Simulation summary

1T-HfS2 in No. 164, nanosheet, 1 monolayer / LDA / directional harmonic mean hole mass ⟨1/mh*⟩⁻¹ 0.236 mₑ
AlFe3Ge in No. 166, (10-11) surface, slab thickness = 16.8 Å / PBEsol / nearest-neighbor distance averaged over all atoms 2.419 Å / slab thickness between the outermost nuclei 15.85 Å / minimum interatomic distance 2.348 Å
H2I3 in Fdd2 / HSE06+D3(BJ) (remark: doubtful) / electronic density of states near the Fermi level (within about 0.4 eV) 0.351 states/eV per atom
Ba3O2 in No. 109, (110) surface, slab thickness = 10.9 Å / r2SCAN / surface energy σ 0.26 J/m2